[GGA-PBEsol] CsCl-type PdCu, under biaxial strain of +3% in the (110) plane, other dimensions fixed: mean NN distance = 2.591 Å, d_min(Cu–first shell) = 2.591 Å, maximum first-shell bond length around copper = 2.642 Å
[GGA-PBEsol] BaAlSiH in #156, uniaxial strain ∥ [0001]: -2.4%, transverse dimensions constant: mean NN distance = 2.135 Å, d_min(Si–first shell) = 2.508 Å, maximum first-shell bond length around silicon = 2.508 Å
[GGA-PBEsol] zinc-blende BP in #216, strained +1.12% in shear between [110] and [001]: mean NN distance = 1.951 Å, d_min(B–first shell) = 1.951 Å, maximum first-shell bond length around boron = 1.964 Å
[GGA-PBEsol] L12 ScIn₃, keeping the YIn₃ lattice: mean NN distance = 3.229 Å, mean Sc-site bond distance (CN = 12) = 3.229 Å
[GGA-PBEsol] Ga₂AlN₃ in #156, under biaxial strain of +3% in the (0001) plane, other dimensions fixed: mean NN distance = 1.948 Å, d_min(N–first shell) = 1.907 Å, maximum first-shell bond length around nitrogen = 1.985 Å
[r²SCAN] alpha-GeTe in R3m, +2% biaxial strain in the (0001) plane, other dimensions held: mean NN distance = 2.843 Å, d_min(Te–first shell) = 2.843 Å, maximum first-shell bond length around tellurium = 3.348 Å
[GGA-PBEsol] TiVC₂ in #115, keeping the TiSiC₂ lattice: mean NN distance = 1.940 Å, mean V-site bond distance (CN = 4) = 1.916 Å
[GGA-PBEsol] B2 AuZn, uniaxial strain ∥ [111]: +1%, transverse dimensions constant: mean NN distance = 2.712 Å, d_min(Au–first shell) = 2.712 Å, maximum first-shell bond length around gold = 2.736 Å
[GGA-PBEsol] Li₂CN₂ in #139, under biaxial strain of +3% in the (001) plane, other dimensions fixed: mean NN distance = 1.584 Å, d_min(N–first shell) = 1.238 Å, maximum first-shell bond length around nitrogen = 1.238 Å
[GGA-PBEsol] LiBGeO₄ in #82, under biaxial strain of +1.6% in the (001) plane, other dimensions fixed: mean NN distance = 1.601 Å, d_min(B–first shell) = 1.481 Å, maximum first-shell bond length around boron = 1.481 Å
[GGA-PBEsol] BeZnS₂ in #115, uniaxial strain ∥ [001]: -3.6%, transverse dimensions constant: mean NN distance = 2.142 Å, d_min(Zn–first shell) = 2.266 Å, maximum first-shell bond length around zinc = 2.266 Å
[rev-vdW-DF2] graphite (C) in #194, uniaxial strain ∥ [11-20]: -4.5%, transverse dimensions constant: mean NN distance = 1.383 Å, d_min(C–first shell) = 1.383 Å, maximum first-shell bond length around carbon = 1.414 Å
[GGA-PBEsol] In2GaN3 in P-3m1, on the lattice of Sc2GaN3: mean NN distance = 2.171 Å, mean In-site bond distance (CN = 6) = 2.236 Å
[GGA-PBEsol] HfRuPdSi₂ in #119, keeping the HfRuNiSi₂ lattice: mean NN distance = 2.399 Å, mean Pd-site bond distance (CN = 4) = 2.326 Å
[r²SCAN] Ba₂GeO₄ in #139, keeping the Ba₂SnO₄ lattice: mean NN distance = 2.184 Å, mean Ge-site bond distance (CN = 6) = 2.006 Å
[GGA-PBEsol] TiNbB in P3m1, on the lattice of TiNbC: mean NN distance = 2.184 Å, mean B-site bond distance (CN = 6) = 2.185 Å